Simulation summary

| Compound | Space group | Case | Functional | Result |
|---|---|---|---|---|
| LiS2O2Cl | Imm2 | - | PBE+D3(BJ) | average high-frequency dielectric constant 3.224; zero-frequency electronic refractive index (directional average) 1.796 |
| TaNb3N4 | P-6m2 | -1.6% uniaxial strain along [11-20] | PBE | lattice parameter c 11.20 Å; mass per unit volume 10.06 g/cm^3; ⟨d_NN⟩ 2.202 Å; shortest Nb–neighbor distance in the first coordination shell 2.201 Å; longest center-to-vertex distance in the Nb coordination polyhedron 2.228 Å; average Poisson strain 0.394 % |
| PtIrSi | Pm | - | AM05 | electronic density of states near the Fermi level (within about 0.2 eV) 0.578 states/eV per atom |
| MoRu₂IrO₈ | Pmmm | - | SevenNet-0 (machine-learned potential) | bulk modulus B_0 254 GPa |